Computed values

## WNi2 in Cmcm, biaxially strained by -2% in the (001) plane
MS-PBEl results
average DOS within approximately ±0.2 eV of the Fermi level: 0.739 states/eV per atom

## rock-salt gallium phosphide in Fm-3m
r2SCAN results
a: 5.114 Å
mass density: 5.000 g/cc
average nearest-neighbor distance ⟨d_NN⟩: 2.557 Å
lab value: GaP (F-43m): density = 4.13 g/cm³ (theoretical density)

## VMnAl2 in P4/mmm, biaxially strained by +3% in the (001) plane
PBEsol+DMFT results
largest lasting magnetic moment of any d shell in the paramagnetic regime: 2.217 Bohr magnetons
largest unscreened (instantaneous) d-shell local moment: 2.724 Bohr magnetons

## ScPb2TaO6 in I4/m
PBEsol results
E_form: -2.43 eV per atom

## molybdenum tetraboride in Immm
HSE06 results
average DOS within approximately ±0.2 eV of the Fermi level: 0.060 states/eV per atom
shear modulus (VRH average): 265.7 GPa
aggregate Young's modulus Y (VRH): 615.3 GPa
ν_VRH: 0.158
longitudinal wave velocity of the polycrystalline aggregate: 10.88 km s⁻¹
S-wave velocity of the polycrystalline material: 6.939 km s⁻¹

## MgZnSSe in Pm, biaxially strained by -0.8% in the (001) plane
PBEsol results
strain-induced change in total energy: 1.023 meV atom⁻¹
average in-plane normal stress (+ tensile, − compressive): -0.860 GPa

## Ni5Ag3 in Pmm2
r2SCAN results
V/N: 13.1 Å^3/atom

## Y2CuO4 in I4/mmm
r2SCAN results
E_form: -2.96 eV per atom